U$_2$ReC$_2$ (space group No. 139) | DFT (r2SCAN) | net magnetization: 0.00 μB per atom
SbOCl$_4$ (space group No. 1) | r2SCAN+D3 | net magnetization: 0.00 μB per atom
CaRe$_2$Si$_2$ (space group No. 139) | DFT (r2SCAN) | net magnetization: 0.00 μB per atom
ThSi (space group No. 62) | DFT (r2SCAN) | net magnetization: 0.00 μB per atom
BaFeO$_2$ (space group No. 15) | r2SCAN+U (remark: the magnetic order is undecided) | net magnetization: 0.33 μB per atom
RbCrCl$_3$ (space group No. 221) | r2SCAN+U+rVV10 | net magnetization: 0.80 μB per atom
Pt$_5$SbTe$_3$Se (space group No. 160) | DFT (r2SCAN) | net magnetization: 0.00 μB per atom
Ta$_8$W$_3$Re$_5$S$_2$ (space group No. 99) | r2SCAN+rVV10 | net magnetization: 0.00 μB per atom
BaAl$_4$S$_7$ (space group No. 42) | r2SCANh | net magnetization: 0.00 μB per atom
LiAgCuF$_4$ (space group No. 82) | DFT (r2SCAN) | net magnetization: 0.00 μB per atom
LiCu$_2$TaSe$_4$ (space group No. 111) | vdW-DF-cx | net magnetization: 0.00 μB per atom
RhTeI (space group C2/m) | r2SCAN+D4 | net magnetization: 0.00 μB per atom
RbAg$_2$FeV$_2$O$_8$ (space group No. 147) | DFT (r2SCAN) | net magnetization: 0.00 μB per atom
Li$_3$Fe$_4$S$_7$ (space group No. 146) | DFT (r2SCAN) | net magnetization: 0.00 μB per atom
BCN (space group R3m) | DFT (PBE) | net magnetization: 0.00 μB per atom
TlCdCl$_3$ (space group No. 62) | DFT (r2SCAN) | net magnetization: 0.00 μB per atom